{"compound": "2H-SnS2", "space_group": "P-3m1", "system": "temperature: 600, bands: hse06, doping: 19", "method": "r2SCAN's bands fitted to HSE06's (with spin-orbit coupling)", "band gap (+) or band overlap (−) of the band structure used, in HSE06 with SOC [eV]": 2.19}
{"compound": "SrPtIn", "space_group": "Pnma", "method": "r²SCAN", "rms electron velocity at the Fermi level [10⁵ m/s]": 5.48, "ωp,a [eV]": 3.45, "b-axis plasma energy ħω_p [eV]": 4.69, "ħω_p,c [eV]": 3.40}
{"compound": "Zn2TaN3", "space_group": "Cmc21, No. 36", "system": "start: r²SCAN", "method": "G0W0@r2SCAN", "min. Eg^dir (G0W0, r2SCAN start) [eV]": 3.87, "minimum direct gap minus fundamental gap from G0W0 on top of r2SCAN [eV]": 0.23}
{"compound": "ScAl2B6", "space_group": "P6/mmm, No. 191", "method": "r²SCAN", "crystallographic density Dx [g/cc]": 3.38, "energy relative to competing phases [meV per atom]": 38, "cohesive energy (E_coh) [eV per atom]": 5.71, "density of states at the Fermi level [per eV per atom]": 0.18}
{"compound": "Sc5SeS4", "space_group": "R-3m, No. 166", "method": "r²SCAN", "r2SCAN resistivity of a square wire of width 8 nm at 300 K [μΩ-cm]": 54.1}
{"compound": "Lu2SnO5", "space_group": "Cmcm", "method": "r2SCAN+rVV10", "modulus of rigidity (G) [GPa]": 55, "Young's modulus (Y) [GPa]": 147}
{"compound": "SrPrCoO4", "space_group": "I4mm", "method": "r2SCAN+U", "lattice thermal conductivity along the a axis at 300 K from the Boltzmann transport equation with r2SCAN+U [W m⁻¹ K⁻¹]": 8.13, "r2SCAN+U phonon thermal conductivity in the b direction at 300 K from the Boltzmann transport equation [W m⁻¹ K⁻¹]": 8.13, "phonon thermal conductivity in the c direction at 300 K from the BTE with r2SCAN+U force constants [W m⁻¹ K⁻¹]": 7.44, "r2SCAN+U Boltzmann-transport lattice thermal conductivity κl along the highest-κ direction at 300 K [W m⁻¹ K⁻¹]": 8.13, "r2SCAN+U BTE phonon MFP at 50% thermal conductivity accumulation at 300 K [nm]": 52.5, "average κL at 300 K without isotope scattering (r2SCAN+U, phonon BTE) [W m⁻¹ K⁻¹]": 7.91}
{"compound": "VTe4", "space_group": "P4/mcc, No. 124", "method": "r2SCAN+rVV10", "V/N [Å³/atom]": 29.5}
{"compound": "Sn4TeS3", "space_group": "Pm, No. 6", "method": "MPB, on r2SCAN with the gap of HSE06", "remark": "the shortest wavelength that was tried", "min. wavelength for anomalous dispersion (negative β2) in a waveguide [nm]": 1654}
{"compound": "LuAlO3 (lutetium orthoaluminate)", "space_group": "Pnma, No. 62", "method": "r²SCAN", "enthalpy of formation [eV per atom]": -3.61}
{"compound": "theta-aluminum(III) oxide", "system": "temperature: 300, grain: 20", "method": "r²SCAN", "c-axis κ_lat at 300 K from first-principles Boltzmann transport (r²SCAN) [W m⁻¹ K⁻¹]": 34.90, "experiment": "Al2O3 (sapphire, R-3c): thermal conductivity = 40 W/(m K) (single crystal, along c, 298 K)"}
{"compound": "Ca4Ge4O11", "space_group": "P1, No. 1", "method": "r2SCAN+rVV10", "enthalpy of formation [eV per atom]": -2.44}